DFT results

Task: estimate the r²SCAN+rVV10 result for the reaction SbH3(g) → SbH2* + H* (dissociative adsorption; SbH2 goes to the Ga atom and H to the Sb atom) at two bonded surface atoms (bare Ga and bare Sb) on bare GaSb(110) (periodic surface cell, 1.58 nm²).
Answer: TS distance between the Sb and Ga atoms that become bonded 2.81 Å, TS distance between the H and Sb atoms that become bonded 2.10 Å, d(Sb–H) at the TS (bond cleaved) 2.26 Å and lower bound on the TS imaginary frequency 460 cm-1